CCHCHCHC(ads) → CHCHCHC(ads) + C(ads) on Ru(0001) by harmonic transition-state theory on rev-vdW-DF2 (remark: this method missed its lab check on barriers) -> log10 of the forward rate constant in s⁻¹ (200 °C) -4.2, log10 of the forward rate constant in s⁻¹ (300 °C) -1.2, log10 of the forward rate constant in s⁻¹ (400 °C) 0.9, log10 of the backward rate constant in s⁻¹ (300 °C, per site at unit coverages) 0.7
dissociation of adsorbed MoOBr₃ into adsorbed MoBr₃ and O on Mo(111) by harmonic transition-state theory on RPBE//rev-vdW-DF2 (remark: only an estimate, as no saddle converged; further bonds break past the saddle) -> log10 of the forward rate constant in s⁻¹ (200 °C) 10.4, log10 of the forward rate constant in s⁻¹ (300 °C) 10.8, log10 of the forward rate constant in s⁻¹ (400 °C) 11.0, log10 of the backward rate constant in s⁻¹ (300 °C, per site at unit coverages) -1.1